[LDA (VWN)] Ga2ZnY (space group No. 123), neutral Zn_Y defect, cell size N_atoms = 32: density of states within about 0.4 eV of the Fermi energy = 0.418 states/eV per atom
[PBEsol+DMFT] Ga2Fe2S5 (space group No. 164), 2D form, layer number N = 1 (remark: not the ground state): largest screened d-shell local moment in the paramagnetic phase = 3.767 Bohr magnetons, instantaneous d-shell moment (maximum over sites) = 3.804 Bohr magnetons